Computed values

crystal  case  method  remark  Hf 4f7/2 core-level binding energy (CLBE, from the surface's pre-adsorption vacuum level, aligned to one measured peak) [eV]
clean monoclinic HfO2(001) surface  surface Hf atom (bonded to 5 O and H; 0.9 Å below the adsorbate-free surface's top heavy atom) beside reacted trisilylamine (split into H8NSi3 (on Hf and O) and H (on Hf)), adsorption density 0.95 nm⁻²  PBEsol ΔSCF on r2SCAN+rVV10 geometries  its lab check passed, but had no case like this; the surface is metastable, as it has a lower form; its calibration, in a metal, may not carry over; other products may be lower; less sure for a transition metal in a compound  21.51